| formula | symmetry | theory | remark | result |
|---|---|---|---|---|
| Co₂MnSiO₆ | P1̄, triclinic | r2SCAN+U | - | energy of formation -1.97 eV per atom |
| FeMo3S8 | Pm | r2SCAN | the magnetic order is undecided | net moment 0.00 μB per atom |